Computed values

Task: estimate the hybrid DFT (HSE06) result for a (001)-oriented dipotassium tetrafluoroberyllate surface [Pnma] (top layer K, then 2 F, from the bulk band edges).
Answer: conduction band minimum below the vacuum level -1.06 eV

Q: What does hybrid DFT (HSE06) give for a (110)-oriented ordered AgGaTe1.5Se0.5 surface [C2] (top layer Se, then Ga, from the bulk band edges)?
A: The conduction band minimum below the vacuum level is 4.38 eV.

Task: estimate the hybrid DFT (HSE06) result for a (110)-oriented CaFeGaO4 surface [Cmcm] (top layer half a layer of Ca, then 2 O, from the bulk band edges).
Answer: conduction band minimum below the vacuum level 0.80 eV

Task: estimate the hybrid DFT (HSE06) result for a (102)-oriented emplectite BiCuS2 surface (top layer S, then 2 Cu, from the bulk band edges).
Answer: conduction band minimum below the vacuum level 4.12 eV

Task: estimate the DFT (r2SCAN) result for the (210) surface of rock-salt MgSe [Fm-3m] (ending in half a plane of MgSe over MgSe, from the bulk band edges).
Answer: conduction band minimum below the vacuum level 3.01 eV

Q: What does hybrid DFT (HSE06) give for a (113)-oriented SbAsSe3 surface [P21/m] (top layer Se, then SbAsSe, Se and Se, from the bulk band edges)?
A: The conduction band minimum below the vacuum level is 4.77 eV.

Q: What does r²SCAN+rVV10 give for a (11-20)-oriented Cu3TaTe3Se surface [R3m] (top layer Te, then half a layer of Cu and CuTaTeSe, from the bulk band edges)?
A: The conduction band minimum below the vacuum level is 3.27 eV.

Task: estimate the DFT (r2SCAN) result for a (0001)-oriented glaserite K1.5Na0.5SO4 surface (top layer half a layer of Na, then K, from the bulk band edges).
Answer: conduction band minimum below the vacuum level -1.62 eV

Q: What does hybrid DFT (HSE06) give for the (010) surface of Ba2BiAlS5 [Cmc21] (ending in S over Bi, from the bulk band edges)?
A: The conduction band minimum below the vacuum level is 3.08 eV.

Q: What does r²SCAN+rVV10 give for a (0001)-oriented zirconium(IV) molybdate surface [P-3m1] (top layer O, then Mo, from the bulk band edges)?
A: The conduction band minimum below the vacuum level is 5.54 eV.

Q: What does DFT (r2SCAN) give for the (110) surface of Si2ON2 [Cmc21] (ending in SiN over O, from the bulk band edges)?
A: The conduction band minimum below the vacuum level is 1.50 eV.

Q: What does hybrid DFT (HSE06) give for the (10-11) surface of SrRuTaO6 [P312] (ending in 2 O over Ta, from the bulk band edges)?
A: The conduction band minimum below the vacuum level is 4.75 eV.

Q: What does DFT (r2SCAN) give for the (110) surface of Ca2Sn3O8 [C2/m] (ending in O over O and Ca, from the bulk band edges)?
A: The conduction band minimum below the vacuum level is 3.61 eV.

Q: What does DFT (r2SCAN) give for the (001) surface of RbY(SeO3)Cl2 [P-1] (ending in Rb over Cl, Cl, Se, O and O, from the bulk band edges)?
A: The conduction band minimum below the vacuum level is 1.69 eV.

Q: What does hybrid DFT (HSE06) give for a (100)-oriented Ba2CePtO6 surface [Fm-3m] (top layer CePtO4, then O, from the bulk band edges)?
A: The conduction band minimum below the vacuum level is 2.11 eV.

Task: estimate the hybrid DFT (HSE06) result for a (101)-oriented NdSeF surface [P4/nmm] (top layer Se, then F, from the bulk band edges) (remark: 4f levels left out).
Answer: conduction band minimum below the vacuum level 4.43 eV

Task: estimate the r²SCAN+rVV10 result for a (011)-oriented strontium trisulfide surface [Aea2] (top layer S, then 2 S, from the bulk band edges).
Answer: conduction band minimum below the vacuum level 3.39 eV

Q: What does hybrid DFT (HSE06) give for a (010)-oriented AgOF surface [P-1] (top layer F, then Ag, from the bulk band edges)?
A: The conduction band minimum below the vacuum level is 4.74 eV.

Q: What does DFT (r2SCAN) give for a (111)-oriented AlCr5Se8 surface [F-43m] (top layer half a layer of Cr, then Cr and 4 Se, from the bulk band edges)?
A: The conduction band minimum below the vacuum level is 4.57 eV.

Q: What does r²SCAN+rVV10 give for a (001)-oriented Ag2HgSnSe2S2 surface [C2] (top layer half a layer of Hg, then Se, from the bulk band edges)?
A: The conduction band minimum below the vacuum level is 5.28 eV.

Task: estimate the hybrid DFT (HSE06) result for a (10-1)-oriented SrAg2NiF6 surface [P21/c] (top layer F, then F, F and Ag, from the bulk band edges).
Answer: conduction band minimum below the vacuum level 3.09 eV

Task: estimate the hybrid DFT (HSE06) result for a (110)-oriented Ag2P2O7 surface [C2/m] (top layer 2 O, then Ag, from the bulk band edges).
Answer: conduction band minimum below the vacuum level 5.43 eV

Task: estimate the hybrid DFT (HSE06) result for a (10-1)-oriented SrSnSiS4 surface [P21/m] (top layer Sr, then S, from the bulk band edges).
Answer: conduction band minimum below the vacuum level 2.69 eV

Q: What does DFT (r2SCAN) give for a (110)-oriented Ba2CaTeO6 surface [Fm-3m] (top layer 2 O, then Ba2CaTeO2, from the bulk band edges)?
A: The conduction band minimum below the vacuum level is 1.84 eV.

Q: What does hybrid DFT (HSE06) give for the (11-1) surface of TbNbO4 [C2/c] (ending in O over Tb, from the bulk band edges) (remark: 4f levels left out)?
A: The conduction band minimum below the vacuum level is 1.35 eV.

Task: estimate the hybrid DFT (HSE06) result for a (10-3)-oriented dicalcium diborate surface [P21/c] (top layer O (out of CaBO4), then CaBO, CaBO3 (out of CaBO4) and CaBO4, from the bulk band edges).
Answer: conduction band minimum below the vacuum level 0.35 eV

Task: estimate the DFT (r2SCAN) result for a (102)-oriented BaLa2MnS5 surface [I4/mcm] (top layer La, then S, from the bulk band edges).
Answer: conduction band minimum below the vacuum level 3.23 eV

Q: What does hybrid DFT (HSE06) give for a (11-1)-oriented Cu2MgSiTe3S surface [Cm] (top layer half a layer of Mg, then Te, from the bulk band edges)?
A: The conduction band minimum below the vacuum level is 3.53 eV.

Task: estimate the hybrid DFT (HSE06) result for a (100)-oriented ordered Ba0.5Sr0.5Nb2O6 surface [P4/mmm] (top layer half a layer of O, then BaNb2O2, from the bulk band edges).
Answer: conduction band minimum below the vacuum level 4.62 eV

Q: What does DFT (r2SCAN) give for a (101)-oriented SrCuTeF surface [P4/nmm] (top layer Te, then CuF, from the bulk band edges)?
A: The conduction band minimum below the vacuum level is 2.49 eV.

Task: estimate the DFT (r2SCAN) result for a (001)-oriented Ga(SO4)F surface [P-1] (top layer half a layer of Ga, then O, from the bulk band edges).
Answer: conduction band minimum below the vacuum level 4.33 eV

Q: What does r²SCAN+rVV10 give for a (100)-oriented LaAuSe2 surface [Pbcm] (top layer half a layer of Au, then Se, from the bulk band edges)?
A: The conduction band minimum below the vacuum level is 4.10 eV.